Simulation summary

We ran MACE-MPA-0 (machine-learned potential) on PtNiZn3 (001) in C2/c (8.6 Å film) and found that its specific surface energy is 1.0 J m-2. When an isolated sheet of tin sesquisulfide is calculated with r²SCAN, the calculated widest gap in the density of states around EF is 1.317 eV and the calculated gap between the highest occupied and lowest unoccupied levels is 1.317 eV. When K2Li2HfSe4 (010) in C2/m (4.0 Å film) is calculated with PBEsol, the specific surface energy is 0.3 J m-2. We ran HSE06 on Cd substituting for Cu in CuInGe2O6 in R3 (1 in 4) and found that its average DOS within approximately ±0.4 eV of the Fermi level is 0.032 states/eV per atom. We ran MS0 on Rb2MgHF3 (100) in Immm (4.0 Å film) and found that its calculated energy gap is 4.3 eV. When As substituting for Si in V6RhSi in Pm-3 (1 in 4) is calculated with r²SCAN, the substitution energy is 0.2 eV. We ran OFR2 on TaMo2SeS5 in Cm (remark: doubtful: it includes the strain energy of another functional's geometry) and found that its mixing enthalpy with respect to Cm TaMo2Se6 and Cm TaMo2S6 is -1.950 meV/atom. When In2Al6SnSb7 in Imm2 (far pair) is calculated with SCAN+rVV10 (remark: doubtful: it includes the strain energy of another functional's geometry), the defect–defect interaction energy (negative if attractive) is -0.237 eV.